Simulation summary

r²SCAN+rVV10 run on CuAu(101) bonded to HfGeO4(112) finished: interface distance d_int = 1.80 angstrom
r²SCAN with hybrid band edges run on GaN channel with a Nd0.6Ta0.4O1.16N0.5 dielectric (remark: a learned potential made the glass; this method failed a lab check: barrier for electrons; 4f levels left out) finished: CBO (Nd0.6Ta0.4O1.16N0.5 relative to GaN) = 1.151 eV
HSE06 + SOC run on InGaSb (62.5% In)/InAlSb (56.25% In) interface (substrate: In0.5625Al0.4375Sb(001)) finished: conduction band offset E_c(In0.5625Al0.4375Sb) − E_c(In0.625Ga0.375Sb) = 0.556 eV, valence band offset E_v(In0.625Ga0.375Sb) − E_v(In0.5625Al0.4375Sb) = 0.199 eV, calculated band gap of In0.625Ga0.375Sb = 0.128 eV, calculated band gap of In0.5625Al0.4375Sb = 0.883 eV
DFT-r2SCAN run on ZrB2 on BP(110) finished: specific interfacial energy = 2.74 J m⁻²
r²SCAN+rVV10 run on Rh(001) bonded to BaO-terminated BaTiO3(001) (remark: the interface didn't stay intact) finished: interface distance d_int = 2.31 angstrom
r²SCAN+rVV10 run on Pd(001) bonded to CoO-terminated PtCoO2(01−11) finished: work of interfacial separation per unit area = 2.61 J m⁻², interfacial work of adhesion (bounded above by 2γ of the metal) = 2.61 J m⁻², Young contact angle θ_Y = 76 deg, interface distance d_int = 1.26 angstrom
r²SCAN+rVV10 with HSE06 band edges run on orthorhombic KAuO2(001)/tetragonal KInTe2(110) interface finished: valence band offset E_v(KAuO2) − E_v(KInTe2) = -0.94 eV, conduction band offset E_c(KAuO2) − E_c(KInTe2) = 0.35 eV
DFT-r2SCAN run on interface between Cd and Ga2AsP(110) finished: specific interfacial energy = 0.72 J m⁻²